Computed values

SnGe11 in Pm, Al substituting for Ge (site 1 of 11), 1 in 44 / SevenNet-0 (machine-learned potential) / substitution energy E_sub -0.01 eV
BiCdS2Cl(110) in C2/m, no. 12, 11.3 Å thick layer / MS-PBEl / conduction band minimum below the vacuum level 3.72 eV
Ga3Nb4Ta(101) in I4/mcm, no. 140, 6.8 Å thick layer / DFT-PBEsol (remark: doubtful: the average over energy may be far from the value at the Fermi level itself, and can even change the other way) / density of states within about 0.2 eV of the Fermi energy 0.932 states/eV per atom
Pt2TaSSe5 in Cm, no. 8 / r²SCAN+D3(BJ) / calculated energy band gap 0.00 eV
MnTl2Cl2Br4(101) in I4/mmm, no. 139, 5.7 Å thick layer / hybrid DFT (HSE06) / conduction band minimum below the vacuum level 5.89 eV
CuBS2 in I-42d, Ge substituting for Cu, 1 in 8 / hybrid DFT (HSE06) / substitution energy E_sub 4.32 eV
TiPdGe in P63mc, (11-20) surface, 8.4 Å film / WC / density of states within about 0.2 eV of the Fermi energy 0.727 states/eV per atom
Ta2CN(11-20) in P3m1, no. 156, 6.5 Å thick layer / DFT (r2SCAN) / electron work function 3.95 eV
A15 PtMo3 / rev-vdW-DF2 / density of states within about 0.4 eV of the Fermi energy 0.978 states/eV per atom
InSb-IV in Cmcm / DFT-PBEsol / lattice parameter along the a axis 6.032 Å / cell length b 6.144 Å / c 17.64 Å
AgLaSrS2Te in Cmcm, no. 63 / PET-OMat-S (machine-learned potential) (remark: doubtful: the cell is unstable against strain in DFT) / G_Hill 14.57 GPa / E_Hill 38.02 GPa / ν_VRH 0.305
ordered Cs0.2Rb0.8I in R-3m, no. 166 / PET-OMat-S (machine-learned potential) / bulk elastic modulus 9 GPa
In2AlBAs4 in Amm2 / DFT-PBEsol / calculated energy gap between occupied and unoccupied states 0.000 eV
Al2Au8Mg in P-1, no. 2, neutral magnesium antisite on the aluminum site (Mg_Al), 33 atoms per supercell / HISS / density of states within about 0.4 eV of the Fermi energy 0.202 states/eV per atom
ZrTaSi in I4/mmm, (001) surface, 21.9 Å film / DFT (r2SCAN) / calculated energy band gap 0.00 eV
HfBa2O4(001) in I4/mmm, no. 139, 6.7 Å thick layer / PBE0@PBE / ionization potential 5.25 eV